First-principles data

compound  symmetry  system  method  remark  result  experimental value
Sn2Sb2Te4S  P-3m1  -  r²SCAN+rVV10  -  net magnetization 0.00 Bohr magnetons per atom  -
Hg3I2  Fdd2  -  r²SCAN+D4  -  E_f -0.20 eV per atom  -
AlInSe6Zn3  R3  -  r²SCAN+rVV10  -  cell volume per atom 24.3 Å³ per atom  -
Ag2TeS  Cmc21  -  r²SCAN+rVV10  -  bulk modulus B 50 GPa  -
(0001)-oriented Bi4STe5 surface  R-3m  -  r²SCAN+rVV10  -  γ_surf 0.15 J/m²  -
As4FeNi  P21/c  -  r²SCAN  -  bulk modulus B 121 GPa  -
double perovskite O6Sr2UZn  -  temperature: 300, mass of: U, mass: 183.8  Boltzmann equation in r²SCAN, with U's mass set to 183.8  -  relative coherence contribution to the lattice thermal conductivity at room temperature (BTE, r2SCAN, one element's mass changed) 21.05 %; r2SCAN BTE 4ph share of heat-carrying phonon scattering at room temperature with mass substitution on one element 8.8 %; mean free path above which phonons carry half of the heat at room temperature (Boltzmann transport equation, r²SCAN, altered mass for one element) 9.4 nm; κL along a at room temperature (BTE, r2SCAN, one element's mass modified) 2.65 W/m-K; κL along b at room temperature (r2SCAN, phonon BTE, modified mass for one element) 2.44 W/m-K; c-axis lattice thermal conductivity at room temperature from the Boltzmann transport equation in r2SCAN with the atomic mass of one element altered 2.73 W/m-K  -
(10-11)-oriented Ag3BiMg2O6 surface  R-3c  -  r²SCAN  may be polar  γ_surf 1.17 J/m²  -
Mg4SeTe3  P-43m  temperature: 300, bands: hse06, carriers: electrons, doping: 19  AMSET without the carriers' screening of phonons (r²SCAN's bands fitted to HSE06's, with spin-orbit coupling)  -  n-type Seebeck coefficient S (10¹⁹ cm⁻³, 300 K, AMSET) -124 μV/K; AMSET power factor at room temperature and optimal electron doping 2.2 μW/(cm K²); n-type PF_max at room temperature (AMSET, best axis) 2.2 μW/(cm K²); ratio of the maximum n-type power factor along the best axis to the worst-axis power factor at the same carrier concentration (AMSET, 300 K) 1.0; peak n-type ZT at room temperature with an assumed lattice thermal conductivity 0.06  -
NbO4Sc  Cmmm  -  r²SCAN  -  shear modulus 98 GPa; Young's modulus (Y) 253 GPa  -
Al5Si  Cmmm  -  r²SCAN  -  bulk modulus B 92 GPa  -
Ag2Ga2S3Se  C2  -  r²SCAN  -  bulk modulus B 65 GPa  -
Fe2Na3O6Tl  C2/m  -  r²SCAN+U  -  mass density 5.75 g cm⁻³; decomposition energy ΔEd (compound minus competing phases) 38 meV/atom  -
ferroelectric LiNbO3  R3c  -  r²SCANh  -  net magnetization 0.00 Bohr magnetons per atom  -
La2MgNiO6  C2/m  -  BSE on r²SCAN  -  O K-edge XLD 2.56 Mb; BSE core-exciton binding energy of the first O K-edge peak 1.5 eV  -
Ba4P4Si  P-43n  -  HSE  -  calculated VBM–CBM gap 1.75 eV  -
AsFMgO4Sr  C2/c  temperature: 300  Boltzmann equation in PET-MAD, on a structure that the potential relaxed and DFT didn't  -  proportion of lattice thermal conductivity due to interband phonon tunnelling at room temperature (Boltzmann transport, machine-learned interatomic potential) 13.81 %; fractional four-phonon scattering rate Γ4/Γ_tot of heat-carrying phonons at room temperature from the Boltzmann transport equation (BTE) using an ML interatomic potential 10.4 %; Λ50 at room temperature (phonon BTE, MLIP) 8.4 nm; lattice thermal conductivity along the a axis at room temperature from the Boltzmann transport equation with a machine learning interatomic potential 3.19 W/m-K; κph,b (300 K, MLIP + BTE) 2.60 W/m-K; lattice thermal conductivity along the c axis at room temperature (BTE, MLIP) 2.83 W/m-K  -
P2-type CoNaO2  -  -  HSE  -  calculated VBM–CBM gap 4.06 eV  -
(21-30)-oriented wurtzite MgTe surface  -  -  r²SCAN  -  γ_surf 0.36 J/m²  -
Ga2GeN4Zn  I-42m  -  strained cells' stresses (r²SCAN)  -  longitudinal modulus used as AMSET input 336 GPa  -
(10-14)-oriented K4NbO12Ta3 surface  R-3m  -  r²SCAN  -  γ_surf 0.93 J/m²  -
FeO  C2/c  -  r²SCAN+U  -  shear modulus 63 GPa; Young's modulus (Y) 167 GPa  FeO (cubic, Fm-3m): shear modulus 46.8 GPa (single crystal, isotropic average, zero-pressure intercept of linear fit below 4.7 GPa, GHz ultrasonic interferometry)
CaAl2O4  P21/m  (001) surface  r²SCAN+rVV10  -  γ_surf 1.46 J/m²  -
AlO6Y3  R-3  -  G₀W₀@r²SCAN, with spin-orbit coupling where it matters, averaged at 300 K, over all directions  -  G₀W₀ mean hole effective mass mh* 2.19 mₑ  -